Crystal & Symmetry & Case & Method & Ionization energy [eV] \\
\hline
AlBNP & P3m1 & (11-20) face, 9.5 Å slab & LDA & 5.21 \\
Cr$_3$C$_2$ (chromium carbide) & R-3c & (0001) face, 6.8 Å slab & LDA & 6.11 \\